Compound & Space group & Method & Bulk modulus B [GPa] \\
\hline
TaWRu₄Pt₂ & I4/mmm, tetragonal & hybrid DFT (HSE06) & 334 \\